Within RPBE//rev-vdW-DF2, the reaction SiHI3* → SiI3* + H* on Ni/Si-terminated NiSi(111) (remark: not checked against measurements) is found to have a ΔE of reaction with adsorbates at infinite separation of -1.31 eV. Within rev-vdW-DF2//r2SCAN+rVV10, the etch step *RhBr2 + *Br → RhBr3(g) (the Rh is an adatom, and takes Br from the terrace) on Rh(111) with 4.0 Br/nm² on the terrace (surface unit cell of 0.99 nm²) (remark: not checked against measurements; its electronic state is in doubt; r2SCAN+rVV10's magnetism here may be an artefact) is found to have a ΔE_rxn with the product adsorbed in its lowest-energy form found of -0.19 eV. The initial uptake of Mo(CO)6 after the inhibitor aniline (100 Pa; a full layer wherever it stays) on pristine W(110) compared with an amorphous Si3N4 surface carrying 4.3 NH2 and 4.3 NH groups per nm² (p_precursor = 10 Pa) was studied in transition-state theory on optB88-vdW//r2SCAN+rVV10 (no better than guessing on published processes) (remark: r2SCAN+rVV10 missed its lab check on sticking probabilities; first steps on ideal surfaces, not a film's selectivity; one patch of a glass that a learned potential made; the slab has a lower form; this approach missed its lab check on selectivity; uptake on W(110) may be too high), where its lg of the substrate-to-substrate uptake rate ratio, W(110) divided by Si3N4, T = 150 °C equals 10.4, its lg of the substrate-to-substrate uptake rate ratio, W(110) divided by Si3N4, T = 250 °C equals 9.2 and its lg of the substrate-to-substrate uptake rate ratio, W(110) divided by Si3N4, T = 350 °C equals 8.4. polar orthorhombic (Pca21) HfO2 with Al on 6.25% of the cation sites and compensating vacancies on 1.56% of the O sites (uniform cation-plane-crossing switching path through Pbcm (oxygen crosses), (111) film, ε_biax = -2%, one quasirandom Hf30Al2O63 cell) was studied in r2SCAN+rVV10 (remark: not checked against measurements; the polar phase is strongly distorted), where its energy barrier for polarization reversal equals 137.7 meV per formula unit, its reaction energy of polarization switching, E_final − E_initial, without dopant rearrangement equals 11.5 meV per formula unit, its spontaneous polarisation along c, taken as half the switched charge equals 76.7 μC/cm2 and its out-of-plane spontaneous polarisation equals 46.3 μC/cm2. Within ωB97M-V//ωB97X-D3(BJ), the gas-phase dissociative ionization e⁻ + SiH2(PMe3) → SiH2 + PMe3⁺ + 2 e⁻ (remark: not checked against measurements) is found to have a thermochemical threshold at 0 K of 9.37 eV. Pd5CdAs (space group P4/mmm) (r2SCAN structure) was studied in PBEsol + Boltzmann transport with a constant relaxation time (remark: the same calculation in r2SCAN missed its lab check on Hall coefficients for a constant mean free path; a component's sign depends on the scattering that is assumed), where its ordinary low-field Hall coefficient R_H for B ∥ a at 295 K (negative for electrons) equals 1.37 ×10⁻¹⁰ m³/C, its ordinary weak-field Hall coefficient at 295 K with the field along the c axis (negative for electron-like carriers) equals -1.72 ×10⁻¹⁰ m³/C and its direction-averaged ordinary low-field Hall coefficient R_H at 295 K (negative for electrons) equals 0.337 ×10⁻¹⁰ m³/C. Within LDA, rutile TiO2 with 2 Al for Ti and 1 O vacancy in 16 formula units (lowest arrangement found, (100) film at -2% biaxial strain, space group Cm, the ideal rutile cell's axes) (remark: the same calculation in PBEsol on the r2SCAN+rVV10 structure missed its lab check; the rutile cell can't hold a distortion that may lower it) is found to have an electronic contribution to the permittivity along a of 6.34, a high-frequency dielectric constant along b of 6.09 and an ε_∞ along c of 7.66. Within HISS, interstitial O in amorphous InGaZnO4 of low density (5.24 g/cm³) (at a site where it rests at charge 0 as a peroxide ion, with O bonded to Ga at 1.93 Å, Zn at 2.25 Å, In at 2.48 Å, and O bonded to Zn at 2.11 Å, In at 2.15 Å, Zn at 2.38 Å) (remark: a learned potential made the glass; not checked against measurements, and a related check on crystals missed; a single hole may be bound too weakly; one site in one model; a lower form of another sort isn't counted) is found to have an E_CBM - E(0/1-) of 1.10 eV, an E_CBM - E(1-/2-) of 2.05 eV, an E(0/1-) - E_VBM of 2.45 eV and an E(1-/2-) - E_VBM of 1.50 eV.